* NaN3 (C2/m): AFQMC atomisation energy per atom 3.944 eV atom⁻¹